Compound & Space group & System & Theory & Remark & Result \\
\hline
zincblende GaP & F-43m & Ti-for-Ga substitution, charge +1, no free-carrier scattering, 1e20 defects/cm³ & PBEsol (partly with r²SCAN force constants) + T-matrix and Boltzmann transport & the same calculation in r2SCAN missed its lab check on dopants that give free carriers; the defect's scattering is probably a little low; from a small supercell, whose images affect the defect strongly & average phonon-defect scattering rate at 0.5 THz due to force-constant changes only 0.034 ns⁻¹; average phonon-defect scattering rate at 1 THz due to force-constant changes only 0.66 ns⁻¹; average phonon-defect scattering rate at 1.5 THz due to force-constant changes only 4.7 ns⁻¹; average phonon-defect scattering rate at 2 THz due to force-constant changes only 24 ns⁻¹; average phonon-defect scattering rate at 3 THz due to force-constant changes only 54 ns⁻¹ \\
HfZrO₄ & Pc & C-for-O substitution next to a Sr-for-Hf substitution, polar orthorhombic phase, Hf and Zr in alternate (001) planes, charge +4, at a 3-fold site of O, C1 symmetry, local vibrational mode: the 2nd highest of 5 & HSE06 at r²SCAN's lattice & its lab check passed, but had no case like this; the structure changed as it relaxed & vibrational frequency in the harmonic approximation 1493 cm⁻¹ \\
amorphous ZrO₂/amorphous Al₂O₃ heterostructure & - & O atom (bonded to 2 Al at 1.81 to 1.88 Å and 1 Zr at 2.22 Å; 4.4 Å from the defect's centre; 1.5 Å into the amorphous Al2O3 from the interface) at an O vacancy (charge +2; 0.6 Å into the amorphous ZrO2 from the interface) in a stack & PBEsol ΔSCF on HSE06 geometries & atoms' shifts narrowly missed their lab check; one small model of the interface; includes a wider rearrangement of the stack; includes this model's interface dipole & O 1s CLS vs. mean BE inside defect-free a-ZrO₂ 1.58 eV; O 1s initial-state shift with respect to the average binding energy in the interior of the amorphous ZrO₂ without the defect 0.88 eV; screening contribution to the O 1s binding-energy shift with respect to the average inside the a-ZrO₂ without the defect 0.70 eV \\
anatase TiO₂:Sn (5 Sn_Ti per 8 f.u.) & - & one quasi-random cell, stress-free, space group P2, the ideal anatase cell's axes a ≤ b & r²SCAN+rVV10 & not checked against measurements & cell parameter a 3.895 Å; unit cell parameter b 3.895 Å; lattice parameter c 10.099 Å; cell volume per formula unit 38.30 Å3; largest absolute difference between a cell angle and 90° 0.1 deg \\
4H-SiC & P63mc & Ag on Si's site, on the hexagonal site of Si, net spin 2 μB at charge -1 and 1 μB at charge -2 & HISS & the spin is unsure; such values missed their lab check & E_em for electron capture at q = -1 (vertical, if radiative) 1.07 eV; vertical defect-to-conduction-band transition energy, initial charge -2 1.69 eV; vertical optical emission energy, defect to valence band, charge -2 before capture 2.00 eV; vertical photoionisation energy for hole release from charge state -1 2.61 eV \\
gaseous Ti(vinyl)(OMe)3 & - & name: trimethoxo(vinyl)titanium & ωB97X-D3(BJ) & - & Ti–C distance (center to ligand) 2.074 Å; Ti–O distance (center to ligand) 1.783 Å; minimum bond angle θ(C–Ti–O) 106 deg; largest ∠C–Ti–O 107 deg; smallest angle subtended at titanium by two bonded oxygen atoms 112 deg; widest angle at titanium between two Ti–O bonds 113 deg \\
BH₂OH(a) → BHOH(a) + H(a) on the Mo(110) facet & - & - & rev-vdW-DF2 & - & length of the breaking B-H bond in the transition state 1.45 Å; rigid-slab imaginary frequency at the first-order saddle point, given as a positive number 51 cm⁻¹; transition-state net Bader charge of the adsorbate -0.66 e; zero-point vibrational energy correction to the forward reaction barrier -0.08 eV \\
amorphous Ga-Zn oxide (Ga:Zn = 1:1) & - & O atom (bonded to 1 Ga and 2 Zn; 2.76 Å from the defect) at an O vacancy holding one H (charge -1; as H on metal; the missing O was bonded to 2 Ga and 2 Zn; nearest metals Ga at 1.5 Å, Ga at 1.6 Å, Zn at 1.9 Å, Zn at 2.4 Å and Zn at 2.9 Å) & r2SCAN meta-GGA & such values missed their lab check; a learned potential made the glass; metals trap two of the electrons, and in HSE06 such forms are almost never as stable as charge +1 & C_Q(¹⁷O) 5.50 MHz; η_Q 0.21 \\